First-principles data

Crystal; Symmetry; Functional; Result
CsPRh; P4/nmm; vdW-DF3-opt2; "volumetric mass density 4.86 g/cm³; energy above the convex hull of competing phases -8 meV atom⁻¹; DOS(EF) 0.59 per eV per atom"
Cs2TiO3 (cesium metatitanate); Cmcm; r2SCAN; net spin moment 0.00 Bohr magnetons per atom
CuLiNb2S4; R-3m; r2SCAN; "volumetric mass density 4.71 g/cm³; cohesion energy 4.96 eV/atom"
GaAlWO6; P312; r²SCAN+rVV10; computed Eg 2.64 eV
LaCI; C2/m; vdW-DF-cx; "volumetric mass density 5.54 g/cm³; DOS(EF) 0.31 per eV per atom"
Zn MOF-74 with Mn on 2 of six sites and F on its rings; -; PBE-D4; "PH3 binding energy (BE) 87.6 kJ mol⁻¹; density (calc.) 1.35 g/cm³; Di 11.3 Å; restricting pore diameter 10 Å"
Li3MgO5Ta; P-1; GW (G0W0@r²SCAN); computed Eg 6.88 eV
α-sodium tetrahydroaluminate; -; DD-r²SCANH; computed Eg 7.38 eV
GaAs with 1.5×10¹⁴ cm⁻³ Ge at +0.4% strain; -; effective-mass theory with HSE06 parameters and dopant level, in ionisation statistics; freeze-out temperature Tf 47.4 K
BrCdI; P-3m1; r2SCAN; electronic dielectric permittivity εel (r2SCAN meta-GGA) 4.39
CN6Ti6; R-3; r2SCAN; volume per atom 10.1 A^3/atom
Ge2N4Zr; R-3m; HSE06; computed lowest direct bandgap 2.42 eV
CoDyGa5; P4/mmm; r2SCAN; volume per atom 16.8 A^3/atom
Si: silicon with 3 B, 1 N and 1 H added, and 3 Si removed, in charge state −2, structure 9aa14a; -; PBEsol; E − E_initial -1.63 eV
TaRuAs; Pnma; PBEsol; E_form -0.44 eV/atom
O2RaRb2; P-3m1; HSE06; computed lowest direct bandgap 3.04 eV